Computed values

HSE06 run on potassium palladium nickel hydride K2PdNiH6 (P-3m1), (11-20) surface plane, 11.2 Å thin film finished: electronic DOS in a window of about ±0.2 eV centered on the Fermi energy = 0.057 states/eV per atom
PBEsol run on TaMnCo2 intermetallic (Fm-3m), (110) surface plane, 4.2 Å thin film finished: magnetic moment = 1.02 μ_B/atom